{"compound": "ordered Mg₀.₆Zn₀.₄S", "space_group": "I4̄m2", "method": "HSE", "theoretical minimum direct band gap [eV]": 3.930}
{"compound": "ReB2-type ruthenium diboride", "space_group": "P6₃/mmc", "system": "uniaxial strain ∥ [0001]: +2%", "method": "r2SCAN+SOC", "remark": "doubtful", "energy relative to the unstrained structure [meV atom⁻¹]": 8.217}